* Cs2W3O9(TeO3) in P63: TASK calculated E_g,dir^TASK − E_g,fund^TASK 0.00 eV